Calculations on KScO$_2$ in R$\bar{3}$m, No. 166 with r2SCAN yield a bulk modulus B of 109 GPa.